## VTe4I in P-1
r²SCAN+rVV10 results
computed least direct gap with spin-orbit coupling: 0.63 eV

## Zr4RuBi2 in I4/mcm
r²SCAN results
quadrupole coupling size (Ru): 27.9 MHz
highest NQR line (Ru): 8.36 MHz
field gradient Vzz (Bi): 25.1 ×10²¹ V/m²
field gradient's asymmetry (Bi): 0.31
quadrupole coupling size (Bi): 256 MHz
highest NQR line (Bi): 42.3 MHz

## Cs2LuP2S7 in C2
r²SCAN+rVV10 results
energy above hull: 0.0 meV/atom
cohesive energy: 4.12 eV/atom
density: 3.80 g/cm³

## V9Mn2 in C2/m
r²SCAN results
elastic constant (C44): 69.2 GPa
elastic constant (C55): 90.1 GPa
elastic constant (C66): 61.1 GPa
elastic constant (C15): 7.1 GPa
elastic constant (C25): -30.6 GPa
elastic constant (C35): 10.4 GPa

## Ca2YPtO6 in P21/c
r²SCAN results
states at the Fermi level: 0.44 per eV per atom

## Sc3Cu2Zn in P4/mmm
r²SCAN results
formation energy: -0.31 eV per atom

## RbFe(SO4)2 in C2/m
r²SCAN+U results
formation energy: -1.79 eV per atom

## ZnGa3Al3 in P63/m
r²SCAN results
resistivity times mean free path along worst axis: 6.66 ×10⁻¹⁶ Ω m²

## Li2MnP4O12 in Pnma
r²SCAN+U shifted to the HSE06 gap results
refractive index at 589 nm (along a): 1.62
refractive index at 589 nm (along b): 1.59
refractive index at 589 nm (along c): 1.61

## Fe2Co2Ni3 in C2/m
r²SCAN results
states at the Fermi level: 0.88 per eV per atom

## ScB9N in R-3m
r²SCAN results
wavelength (dip in reflectance): 620 nm
reflectance (dip in reflectance): 18 %

## VFe6Al in P4/mmm
r²SCAN results
net magnetic moment: 1.62 μB per atom